Simulation summary

r2SCAN predicts that Zr$_{6}$As$_{2}$O (C2/m) (remark: metallic, and in good metals electrons carry most of the heat) has a ratio of bulk modulus to shear modulus of 2.10, a longitudinal speed of sound of 5.70 km s⁻¹, a v$_{t}$ of 3.08 km s⁻¹, an average sound velocity of 3.43 km s⁻¹, a Debye temp. of 386 K and a glass limit of κ$_{lat}$ of 0.94 W/m·K. r2SCAN predicts that Y2Pd3Ge2 (C2/m) has an average volume per atom of 18.7 A^3/atom. r2SCAN predicts that CaPd$_{4}$Sn$_{2}$ (I4/mcm) has a Fermi-level density of states g(E$_{F}$) in the presence of SOC of 0.36 per eV per atom. HSE06 gives NASICON-type Na$_{3}$Fe$_{2}$(PO$_{4}$)$_{3}$ (C2/c) a computed electronic band gap of 3.93 eV. r2SCAN gives Tl$_{2}$MnCr$_{2}$Se$_{6}$ (C2/m) a Fermi-level density of states g(E$_{F}$) in the presence of SOC of 0.17 per eV per atom. r²SCAN+rVV10 gives Sr3PdAs4 (Immm) a per-atom electron population of the occupied Pd(4d) states of 9.2, a DOS-weighted average of E − E$_{F}$ over occupied Pd 4d states of -3.31 eV, a per-atom electron population of the occupied As(4s) states of 1.7, a DOS-weighted average of E − E$_{F}$ over occupied As 4s states of -10.86 eV, a per-atom electron population of the occupied As(4p) states of 4.2 and a DOS-weighted average of E − E$_{F}$ over occupied As 4p states of -2.72 eV. r²SCAN+U+rVV10 predicts that C$_{4}$H$_{6}$NiO$_{6}$ (P2$_{1}$/c) has an average Bader charge of Ni of 1.40 e, an average Bader charge of H of 0.28 e, an average Bader charge of C of 1.09 e and an average Bader charge of O of -1.24 e. r²SCAN+rVV10 shifted to the HSE06 gap gives Nb$_{3}$TeI$_{7}$ (P6$_{3}$mc) an index of refraction at 589 nm for light polarized perpendicular to the c-axis of 3.52 and an index of refraction along c at a wavelength of 589 nm of 2.63. r2SCAN predicts that the 155Gd Mössbauer parameters of Th3P4-type Gd$_{3}$S$_{4}$ has a Gd isomer shift relative to the SmPd$_{3}$ source of 0.70 mm/s. r2SCAN predicts that Ti$_{2}$RhAu$_{6}$ (C2/m) has a plasma energy of 2.77 eV, a Fermi velocity v$_{F}$ (rms) of 3.29 ×10⁵ m/s, an electrical resistivity times electron MFP of 24.4 ×10⁻¹⁶ Ω m², a minimum plasma frequency of 1.99 eV, a largest principal plasma frequency of 3.48 eV and a ρλ along the most favorable axis of 17.6 ×10⁻¹⁶ Ω m². r2SCAN predicts that Mg$_{2}$Au$_{6}$Ga (P4$_{2}$/mnm) has a L* value of 90, an a* (CIELAB colour) of 0.00, a b* value of 6 and a CIE 1976 a,b chroma of 6. r²SCAN+rVV10 gives ordered VSe$_{0.5}$S$_{1.5}$ (C2/m) an average Bader charge of V of 1.53 e, an average Bader charge of Se of -0.61 e and an average Bader charge of S of -0.82 e. r2SCAN gives Sr$_{2}$Zn$_{4}$Sn$_{3}$Bi (P$\bar{4}$m2) a bulk modulus of 50 GPa. r²SCAN+rVV10 gives Tl$_{3}$BiTe (P2$_{1}$/m) a Fermi-level DOS projected onto Tl 6s orbitals (per eV per Tl atom) of 0.008, a Fermi-level DOS projected onto Tl 6p orbitals (per eV per Tl atom) of 0.051, a Fermi-level DOS projected onto Bi 6s orbitals (per eV per Bi atom) of 0.015, a Fermi-level DOS projected onto Bi 6p orbitals (per eV per Bi atom) of 0.068, a Fermi-level DOS projected onto Te 5s orbitals (per eV per Te atom) of 0.011 and a Fermi-level DOS projected onto Te 5p orbitals (per eV per Te atom) of 0.023. r2SCAN gives Ni$_{2}$CuZn$_{9}$ (P$\bar{1}$) a formation enthalpy of -0.10 eV/atom. r²SCAN+U gives Tl$_{2}$MnSnF$_{6}$ (R$\bar{3}$) a per-atom electron population of the occupied Tl(6s) states of 1.9, a DOS-weighted average of E − E$_{VBM}$ over occupied Tl 6s states of -4.21 eV, a per-atom electron population of the occupied Tl(6p) states of 0.5, a DOS-weighted average of E − E$_{VBM}$ over occupied Tl 6p states of -4.76 eV, a per-atom electron population of the occupied Mn(3d) states of 5.1 and a DOS-weighted average of E − E$_{VBM}$ over occupied Mn 3d states of -2.30 eV.